{"compound": "B3GaN3P", "space_group": "Pmm2, orthorhombic", "method": "r2SCAN+D3(BJ)", "calculated electronic band gap [eV]": 1.8}
{"compound": "HfMo3N4", "space_group": "P-3m1", "system": "-4.5% biaxial strain in the (0001) plane", "method": "TPSS", "calculated electronic band gap [eV]": 0.0}
{"compound": "NRuSiZr", "space_group": "R3m, rhombohedral", "method": "r2SCAN meta-GGA", "calculated electronic band gap [eV]": 0.0}
{"compound": "C6GeSi5", "space_group": "P3m1, trigonal", "method": "HSE06@PBE", "calculated electronic band gap [eV]": 2.7}